Calculated properties

At the r²SCAN level, an O atom (bonded to 1 In, 1 Ga and 1 Zn; 3.03 Å from the defect) at an O vacancy holding two H (charge 0; as two H on metals; the missing O was bonded to 2 Ga and 1 Zn; nearest metals Ga at 1.7 Å, Ga at 1.9 Å, Zn at 2.0 Å, Zn at 3.8 Å and In at 3.9 Å) in glassy InGaZnO₄ (remark: such values missed their lab check; a learned potential made the glass) shows a ¹⁷O quadrupolar coupling constant C_Q of 4.66 MHz and a η (EFG) of 0.63. According to ωB97M-V//ωB97X-D3(BJ), the gas-phase dissociation SnMe2Br⁻ → SnMe2⁻ + Br (remark: not checked against measurements) has a D(0 K) of 4.05 eV. At the r2SCAN on r2SCAN+rVV10 geometries level, an Al atom (bonded to 3 Br, and to 3 Cu of the surface) of intact adsorbed AlBr3 on clean (111) surface of copper (at a coverage of 1.14/nm²) shows a ground-state Bader charge of Al of 1.89 e, a net Bader charge of the core-ionized aluminum atom, core-hole charge included of 1.21 e and an adsorbate Bader electron gain in the core-hole state (overstates charge transfer) of 1.25. According to PBEsol ΔSCF on r2SCAN+rVV10 geometries, a C atom (bonded to 3 H and Si; one of 3 alike) of intact adsorbed SiMe3(NMe2) on bare Ge(100) in the p(2×2) buckled-dimer reconstruction (at a coverage of 0.78/nm²) (remark: its lab check passed, but had no case like this) has an EB(C 1s) (adsorbate-free surface E_vac = 0, calibrated to one experimental line) of 289.47 eV.